| formula | method | remark | result |
|---|---|---|---|
| lone Ti ad-atom on Ni(100) | RPBE | - | distance to the nearest Ni atom (at the easiest hop's saddle) 2.12 Å; height above the clean surface's outermost atom (at the easiest hop's saddle) 1.52 Å; Bader charge (at the easiest hop's saddle) 1.04 e; magnitude of its Hirshfeld spin moment (at the easiest hop's saddle) 0.60 μB |
| Co adatom on pseudomorphic 2 ML Ni/Cu(100) | PBEsol | the added element's arrangement is assumed | distance to the nearest Ni atom (at its lowest site) 2.26 Å; height above the clean surface's outermost atom (at its lowest site) 1.36 Å; Bader charge (at its lowest site) 0.14 e; magnitude of its Hirshfeld spin moment (at its lowest site) 2.13 μB |
| a single In adatom on bare NiSi(010), in the setting Pnma, whose b is the shortest axis | r2SCAN+rVV10 | probably depends on the cell's size; the thin slab distorts; the surface is metastable, as it has a lower form | distance to the nearest Ni atom (at its lowest site) 2.64 Å; height above the clean surface's outermost atom (at its lowest site) 1.46 Å; Bader charge (at its lowest site) 0.41 e; magnitude of its Hirshfeld spin moment (at its lowest site) 0.00 μB |